Calculated properties

vdW-DF2 gives Sn<sub>3</sub>GeO<sub>8</sub> in C222 a volume of 15 Å^3/atom.

SCAN predicts that PbCd<sub>2</sub>S<sub>3</sub> in P-3m1 (on the lattice of Mg2PbS3) has an effective mass of electrons of 0.23 m_e.